Simulation summary

| Crystal | Symmetry | System | Functional | Remark | Formation energy with Fermi level at valence band top (charge +2) [eV] | Formation energy with Fermi level at valence band top (charge +1) [eV] | Formation energy with Fermi level at valence band top (charge 0) [eV] | Formation energy with Fermi level at valence band top (charge -1) [eV] | Formation energy with Fermi level at valence band top (charge -2) [eV] | Formation energy with Fermi level at valence band top (charge -3) [eV] |
|---|---|---|---|---|---|---|---|---|---|---|
| Si2(CN2)N2 | Aea2 | interstitial Cu, in the growth that favours it most | r²SCAN with HSE06 band edges | further charges may be stable | -1.17 | -0.67 | 3.26 | 6.57 | 11.62 | 16.58 |